DFT results

RuW (Pmma, #51) / BLYP / DOS within ~0.2 eV of EF: 1.044 states/eV per atom / average vF: 3.917 10⁵ m/s
PbSi3Ge4 (R3m), -2.25% biaxial strain in the (0001) plane / LAK / DOS within ~0.2 eV of EF: 0.141 states/eV per atom
Sc3HfCu2 (P4/mmm) / HSE06 / DOS within ~0.2 eV of EF: 0.664 states/eV per atom
Ti4PdAg (Cmmm) / WC / DOS within ~0.2 eV of EF: 0.596 states/eV per atom
ZrPtS3Te (P3m1), on the lattice of ZrHfS3Te / r2SCAN+rVV10 / DOS within ~0.2 eV of EF: 0.245 states/eV per atom
TiSTe (P-3m1, #164), -4.5% (0001) biaxial strain, out-of-plane dimension fixed / HSE06 / DOS within ~0.2 eV of EF: 0.363 states/eV per atom
TiGe (Immm, #71) / PBEsol / DOS within ~0.2 eV of EF: 0.690 states/eV per atom
ZnNb5 (P-62m, #189) / optB86b-vdW / DOS within ~0.2 eV of EF: 1.294 states/eV per atom
TaPd (P4/nmm) / HISS / DOS within ~0.2 eV of EF: 0.330 states/eV per atom / average vF: 6.476 10⁵ m/s
orthorhombic CrB, [100]–[010] shear strain: +3.6% / rev-vdW-DF2 / DOS within ~0.2 eV of EF: 0.685 states/eV per atom / average vF: 3.307 10⁵ m/s / elastic strain energy: 7.259 meV/atom / σ_shear: 7.815 GPa
Pt2YCa (P4/mmm, #123) / r2SCAN / DOS within ~0.2 eV of EF: 0.411 states/eV per atom / average vF: 7.285 10⁵ m/s / free-carrier plasma energy averaged over all directions: 6.139 eV / intraband plasma frequency ωp (E ∥ ab): 6.095 eV / unscreened plasma frequency along c: 6.225 eV / bulk resistivity × MFP, directional mean: 11.70 10⁻¹⁶ Ω m²
Bi2Co2VTi (P-4m2, #115), lattice fixed to that of TiVCo2Sb2 / MS0 / DOS within ~0.2 eV of EF: 0.526 states/eV per atom / electron spin polarization in an energy window around EF: 95.32 % / maximum local spin moment: 1.492 μB
Cu3AsS4 (P-43m, #215), +2.4% (001) biaxial strain, out-of-plane dimension fixed / PBEsol+D3 / DOS within ~0.2 eV of EF: 0.346 states/eV per atom / elastic strain energy: 11.42 meV/atom / average in-plane stress (tensile positive): 4.288 GPa
ZnAg2Sc3 (P4/mmm, #123), lattice fixed to that of Sc3Cu2Zn / r2SCAN / DOS within ~0.2 eV of EF: 0.684 states/eV per atom
BaCa (Pmmn), on the lattice of BaSr / HSE06 / DOS within ~0.2 eV of EF: 0.955 states/eV per atom / average vF: 2.546 10⁵ m/s
VSe2 (P63mc, #186) / HSE06+D3(BJ) / DOS within ~0.2 eV of EF: 0.212 states/eV per atom / electron spin polarization in an energy window around EF: 79.75 % / maximum local spin moment: 1.281 μB
Ru2CaSb2 (I4/mmm, #139) / HSE06 / DOS within ~0.2 eV of EF: 0.251 states/eV per atom / G_VRH: 48.60 GPa / isotropic Young's modulus in the Voigt–Reuss–Hill (VRH) scheme: 126.5 GPa / elastic stiffness coefficient c11: 189.0 GPa / elastic stiffness coefficient c12: 75.99 GPa / elastic stiffness coefficient c13: 66.55 GPa
In2Nb5Ti (I4/mmm, #139) / mBEEF / DOS within ~0.2 eV of EF: 0.665 states/eV per atom
AlZr5C2 (P-6m2, #187) / r2SCAN / DOS within ~0.2 eV of EF: 0.391 states/eV per atom
ZnAg2GeTe4 (I-42m, #121) / r2SCAN+SOC / DOS within ~0.2 eV of EF: 0.062 states/eV per atom
Pt7Hf (Fm-3m, #225) / HSE12+SOC / DOS within ~0.2 eV of EF: 0.613 states/eV per atom
AlHg3La (I4mm, #107), under biaxial strain of -0.5% in the (001) plane / HSEsol / DOS within ~0.2 eV of EF: 0.334 states/eV per atom
Cu2Pd3V (P4/mmm, #123) / HSE06 / DOS within ~0.2 eV of EF: 0.547 states/eV per atom
Nb8Ag (I4/mmm), +1% biaxial strain in the (001) plane / PBEsol / DOS within ~0.2 eV of EF: 0.966 states/eV per atom / elastic strain energy: 2.723 meV/atom / average in-plane stress (tensile positive): 2.347 GPa